Calculated properties

monoclinic C10H8I2N2Pt in #15 / PET-MAD-S 1.6+D3(BJ) (machine-learned potential) / lowest Γ-point phonon frequency excluding acoustic modes (imaginary reported as negative) 15.44 cm⁻¹
trigonal TiMo3Se2Te6 in #156, under biaxial strain of -0.5% in the (0001) plane / rev-vdW-DF2 / volume per atom 24 A^3/atom
β-tetrathiafulvalene (C6H4S4), under 1.5 GPa / SCAN / calculated minimum direct energy gap 1.843 eV
Ta4ZrTe10 in R3m / rVV10 / volume per atom 29 A^3/atom